{"compound": "MnSbO2At", "space_group": "P21/m", "method": "r2SCAN+rVV10", "hole DOS effective mass [m_e]": 2.1, "valence-band effective DOS at 300 K [cm⁻³]": 7.7e+19, "separation of the two highest valence bands in the VBM spin channel [eV]": 0.19}
{"compound": "AgBSe₂", "space_group": "C2/c, no. 15", "method": "r2SCAN+rVV10", "hole DOS effective mass [m_e]": 1.2, "valence-band effective DOS at 300 K [cm⁻³]": 3.5e+19, "splitting of the top two valence bands [eV]": 0.74}
{"compound": "SrHfBr₆", "space_group": "C2/m, no. 12", "method": "r2SCAN+rVV10", "hole DOS effective mass [m_e]": 8.1, "valence-band effective DOS at 300 K [cm⁻³]": 5.8e+20, "splitting of the top two valence bands [eV]": 0.00}
{"compound": "GeAsP", "space_group": "P1, no. 1", "method": "r2SCAN+rVV10", "hole DOS effective mass [m_e]": 1.3, "valence-band effective DOS at 300 K [cm⁻³]": 3.5e+19, "splitting of the top two valence bands [eV]": 0.91}
{"compound": "In₂Se₃", "space_group": "C2/m, no. 12", "method": "r2SCAN+rVV10", "hole DOS effective mass [m_e]": 1.9, "valence-band effective DOS at 300 K [cm⁻³]": 6.5e+19, "splitting of the top two valence bands [eV]": 0.56}
{"compound": "C₁₁H₁₆Ag₄I₄N₄", "space_group": "P2/c, no. 13", "method": "r2SCAN+rVV10", "hole DOS effective mass [m_e]": 4.6, "valence-band effective DOS at 300 K [cm⁻³]": 2.5e+20, "splitting of the top two valence bands [eV]": 0.00}
{"compound": "ScIBr", "space_group": "P2₁/m, no. 11", "method": "r2SCAN+rVV10", "hole DOS effective mass [m_e]": 5.5, "valence-band effective DOS at 300 K [cm⁻³]": 3.3e+20, "separation of the two highest valence bands in the VBM spin channel [eV]": 0.00}
{"compound": "CuMg₇O₈", "space_group": "P4/mmm, no. 123", "method": "HSE06", "hole DOS effective mass [m_e]": 1.2, "valence-band effective DOS at 300 K [cm⁻³]": 3.3e+19}
{"compound": "C₁₄H₁₂F₂MnO₆", "space_group": "P2₁/c, no. 14", "method": "r2SCAN+rVV10", "hole DOS effective mass [m_e]": 11, "valence-band effective DOS at 300 K [cm⁻³]": 8.9e+20, "separation of the two highest valence bands in the VBM spin channel [eV]": 0.08}
{"compound": "LiSc(IO₃)₄", "space_group": "P1̄, no. 2", "method": "r2SCAN+rVV10", "hole DOS effective mass [m_e]": 5.1, "valence-band effective DOS at 300 K [cm⁻³]": 2.9e+20, "splitting of the top two valence bands [eV]": 0.16}
{"compound": "PuSBr", "space_group": "Pmmn, no. 59", "method": "r2SCAN+rVV10", "hole DOS effective mass [m_e]": 25, "valence-band effective DOS at 300 K [cm⁻³]": 3.2e+21, "separation of the two highest valence bands in the VBM spin channel [eV]": 0.00}
{"compound": "Au₂SiS₃", "space_group": "Cmc2₁, no. 36", "method": "r2SCAN+rVV10", "hole DOS effective mass [m_e]": 0.70, "valence-band effective DOS at 300 K [cm⁻³]": 1.5e+19, "splitting of the top two valence bands [eV]": 0.67}
{"compound": "BiInS", "space_group": "C2/m, no. 12", "method": "r2SCAN+rVV10", "hole DOS effective mass [m_e]": 1.7, "valence-band effective DOS at 300 K [cm⁻³]": 5.3e+19, "splitting of the top two valence bands [eV]": 0.15}
{"compound": "Co(OH)₂", "space_group": "C2/m, no. 12", "method": "r2SCAN+U+rVV10", "hole DOS effective mass [m_e]": 3.4, "valence-band effective DOS at 300 K [cm⁻³]": 1.6e+20, "separation of the two highest valence bands in the VBM spin channel [eV]": 0.13}
{"compound": "GaTeBr", "space_group": "Cmc2₁, no. 36", "method": "r2SCAN+rVV10", "hole DOS effective mass [m_e]": 0.89, "valence-band effective DOS at 300 K [cm⁻³]": 2.1e+19, "splitting of the top two valence bands [eV]": 0.07}
{"compound": "In₃SbSe₆", "space_group": "P2₁/m, no. 11", "method": "r2SCAN+rVV10", "hole DOS effective mass [m_e]": 2.2, "valence-band effective DOS at 300 K [cm⁻³]": 8.4e+19, "splitting of the top two valence bands [eV]": 0.08}